formula & system & theory & remark & E(Ca at site) − E(Ca at mid-film), negative if favorable [eV per Ca] \\
\hline
freestanding Hf$_{0.5}$Zr$_{0.5}$O$_{2}$ membrane with ($\bar{1}$11) faces and 6 cation layers, derived from the monoclinic P21/c polymorph & Hf/Zr alternating plane by plane, clean surfaces, 1 substitutional Ca at Hf sites with 1 O vacancy in a 44 Å² lateral cell, dopants in the surface cation layer & one-shot HSE06 on r2SCAN+rVV10 orbitals and geometries & the same calculation in r2SCAN+rVV10 missed its lab check & -2.056 \\